Simulation summary

Task: estimate the HSE06@PBE result for the (112̄0) surface of Al₃Sb₂As (P3m1) (6.4 Å thick layer).
Answer: computed energy gap 0.7 eV

Task: estimate the HSE06@PBE result for GeS2 (P42/nmc).
Answer: computed energy gap 2.2 eV
Experimentally, GeS2 (amorphous) has an optical gap of 3.2 eV (298 K, approximate).

Task: estimate the LDA result for a sheet of AuHO2 (Pmn21) (2 layers).
Answer: computed energy gap 1.2 eV

Task: estimate the PBEsol result for a (010) film of PdNiGeSi (about 12 Å thick (on the ordered crystal's own axes)).
Answer: computed energy gap 0.0 eV

Q: What does PBEsol give for a two-dimensional structure of CdCl2-type MnCl₂ (2-layer-thick film) (remark: not the ground state)?
A: The computed energy gap is 1.8 eV.

Q: What does HSE06+D4 give for the (11-20) surface of Hg4ZnS5 (R3m) (4.2 Å film)?
A: The computed energy gap is 2.3 eV.

Q: What does HSE06 give for the (112̄0) surface of Ge₃SSeTe (P3m1) (9.9 Å thick layer) (remark: doubtful: the cells may differ in a second way, such as a distortion that only some of them made, so their differences needn't come from the stated change)?
A: The computed energy gap is 0.9 eV.

Task: estimate the PBEsol result for ZnCdV₂O₇ (C2).
Answer: computed energy gap 2.3 eV